{"formula": "gas-phase dissociation In(O)Me⁺ → InO + CH3⁺", "xc": "ωB97M-V//ωB97X-D3(BJ)", "remark": "not checked against measurements", "ΔE of dissociation at 0 K [eV]": 3.49}
{"formula": "gas-phase dissociation TeMe(SH)⁻ → TeMe + SH⁻", "xc": "ωB97M-V//ωB97X-D3(BJ)", "remark": "not checked against measurements", "ΔE of dissociation at 0 K [eV]": 0.72}
{"formula": "gas-phase dissociation SiF3(NHtBu)⁻ → SiF3⁻ + NHtBu", "xc": "ωB97M-V//ωB97X-D3(BJ)", "remark": "not checked against measurements; the ion is at best metastable; a dipole-bound anion wouldn't show in this basis", "ΔE of dissociation at 0 K [eV]": 1.54}
{"formula": "gas-phase dissociation SiH3(OSiMe3)⁺ → SiH2(OSiMe3)⁺ + H", "xc": "ωB97M-V//ωB97X-D3(BJ)", "remark": "not checked against measurements", "ΔE of dissociation at 0 K [eV]": 1.18}
{"formula": "the gas-phase dissociation TaO(OMe)⁻ → Ta(OMe) + O⁻", "xc": "ωB97M-V//ωB97X-D3(BJ)", "remark": "not checked against measurements", "ΔE of dissociation at 0 K [eV]": 7.61}
{"formula": "gas-phase dissociation Ir(C5Me5)(cod)⁺ → Ir(cod)⁺ + C5Me5", "case": "cod: 1,5-cyclooctadiene", "xc": "ωB97M-V//ωB97X-D3(BJ)", "remark": "not checked against measurements", "ΔE of dissociation at 0 K [eV]": 4.82}
{"formula": "gas-phase dissociation AlMe2(vinyl)⁻ → AlMe2 + C2H3⁻", "xc": "ωB97M-V//ωB97X-D3(BJ)", "remark": "not checked against measurements; the ion is at best metastable", "ΔE of dissociation at 0 K [eV]": 3.22}
{"formula": "gas-phase fragmentation reaction [AlCl(NH3)]⁺ → [NH3]⁺ + AlCl", "xc": "ωB97M-V//ωB97X-D3(BJ)", "remark": "not checked against measurements", "ΔE of dissociation at 0 K [eV]": 3.20}
{"formula": "gas-phase dissociation TiCpCl3⁺ → TiCpCl2 + Cl⁺", "xc": "ωB97M-V//ωB97X-D3(BJ)", "remark": "not checked against measurements", "ΔE of dissociation at 0 K [eV]": 7.05}
{"formula": "unimolecular decomposition SiFCl2I⁻ → I + SiFCl2⁻ in vacuum", "xc": "ωB97M-V//ωB97X-D3(BJ)", "remark": "not checked against measurements", "ΔE of dissociation at 0 K [eV]": 1.36}
{"formula": "gas-phase dissociation Mg(OMe)2⁺ → Mg(OMe)⁺ + OCH3", "xc": "ωB97M-V//ωB97X-D3(BJ)", "remark": "not checked against measurements", "ΔE of dissociation at 0 K [eV]": 2.14}
{"formula": "the gas-phase dissociation ZrCl3(NH2)⁻ → ZrCl2(NH2)⁻ + Cl", "xc": "ωB97M-V//ωB97X-D3(BJ)", "remark": "not checked against measurements", "ΔE of dissociation at 0 K [eV]": 5.13}